Calculated properties

Task: estimate the PBE0-D3(BJ) result for gaseous BiI3.
Answer: Bi-L bond length (L bound through I) 2.794 angstrom, partial charge on the central Bi from IAO population analysis 0.67 e and Bader charge of the central Bi atom 1.04 e